Computed values

According to r2SCAN+D3(BJ)-ATM, a neutral Sb-on-vanadium antisite defect (Sb_V) in VPd6Sb [P4/mmm] (32-atom simulation cell, with respect to the elemental phases) (remark: doubtful: it includes the strain energy of another functional's geometry) has an E_form of -0.45 eV.

At the PBEsol level, Sn on the In site (Sn_In) in AgInSe2 [R-3m] (1 out of 7) shows a substitution energy E_sub of -0.02 eV.